DFT results

amorphous InGaZnO4, O atom (bonded to 1 In and 2 Ga; 2.07 Å from the defect) at an O vacancy holding two H (charge +2; as one H on metal and a hydroxyl; the missing O was bonded to 1 Ga and 3 Zn; nearest metals Zn at 1.8 Å, Zn at 1.9 Å, Zn at 2.7 Å, Ga at 3.1 Å and In at 3.4 Å) / HSE06 on r2SCAN geometries (remark: such values missed their lab check; a learned potential made the glass) / ¹⁷O NMR quadrupolar coupling parameter C_Q 5.41 MHz
a shorted capacitor of tetragonal (P4mm) PbTiO3 (001) between SrO-ended SrRuO3(001) electrodes, 17 cation planes thick, ending in TiO2, at -1% biaxial strain, cubic perovskite SrRuO3 strained to fit the film, abrupt single-domain model / RPBE on r2SCAN+rVV10 geometries (remark: the same calculation in HSE06 missed its lab check; sensitive to spin; carriers spilled into the film in r2SCAN+rVV10, so barriers and fields reflect a pinned band edge, not the interface) / electron injection barrier at the electrode from which the polarization points away 1.27 eV / Φn (P pointing toward the interface) -0.27 eV / p-type SBH (polarization away from the interface) 0.38 eV / EF − EV at the interface that the polarisation points towards 1.92 eV
amorphous indium gallium oxide with an atomic In:Ga ratio of 1:2, Ga atom (bonded to 4 O; 3.87 Å from the defect) at an O vacancy holding one H (charge -1; as H on metal; the missing O was bonded to 2 In and 2 Ga; nearest metals Ga at 1.9 Å, Ga at 2.4 Å, In at 2.5 Å, In at 2.6 Å and In at 2.7 Å) / LAK on r2SCAN geometries (remark: such values missed their lab check; a learned potential made the glass; metals trap two of the electrons, and in HSE06 such forms are almost never as stable as charge +1) / ⁷¹Ga quadrupolar coupling constant C_Q 15.4 MHz
As-substituted 2H-WSe2 (P63/mmc, 1.56% of Se replaced, N_As = 5.0×10²⁰ cm⁻³), bulk layered compound, periodic impurities in the neutral charge state, lattice vectors from r2SCAN+rVV10 before doping, SOC off / LAK on r2SCAN+rVV10 geometries (remark: not checked against measurements) / band velocity at EF normalised to the undoped value after correction for band folding by the dopant array 0.95 / Bloch character of the unfolded band at the Fermi energy 80 % / As-derived fraction of the band at the Fermi level EF 3.1 % / band weight on replaced host atom (undoped, at FS) 0.4 %
fragmentation pathway [SiHClBr]⁺ → SiHBr + [Cl]⁺ (gas phase) / ωB97M-V//ωB97X-D3(BJ) (remark: not checked against measurements) / dissociation energy at 0 K 8.61 eV
clean m-HfO2(-111), reaction Hf(tfac)2* + Htfac(g) → Hf(tfac)3* + H* (on O) (tfac = trifluoroacetylacetonate) at a top Hf atom (originally bonded to 6 O), lateral cell area of 1.31 nm² / r2SCAN+rVV10 (remark: not checked against measurements; a state may be metastable; crowded by its periodic images; the last uptake includes an O atom's return to its site) / ΔE of ligand uptake -0.30 eV
a Si dangling bond (backed by three Si) near the interface of SiO2 on Si0.75Ge0.25(001) strained to Si, 0.8 Å into the Si0.75Ge0.25 from interface 2, total charge 0, reaction: Si• + HF → Si-F + H / HISS + transition-state theory with a kT/h prefactor (remark: one path at one site in one model; the released atom ends up bonded, not free; not checked against measurements) / log10 kf (kf in s⁻¹, ZPE-corrected) at 125 °C -0.7 / log10 kf (kf in s⁻¹, ZPE-corrected) at 400 °C 5.1
an SnS-type monolayer of GeSe, at -2% strain along the zigzag axis with the other axis held, uniform polarization reversal at fixed lattice / r2SCAN (remark: not checked against measurements; the gap closes away from the polar form, so it's sensitive to the k-mesh) / switching barrier Eb 520.92 meV per 4-atom cell